- Si vacancy near the interface of SiO2 on 4H-SiC(11-20), at a depth of 6.8 Å in the 4H-SiC from interface 2, site bound to 4 C: HSE06 (remark: one site in one model; this method missed its lab check) isotropic C-13 hyperfine coupling of the atom with the most spin (charge state -1) 44.2 MHz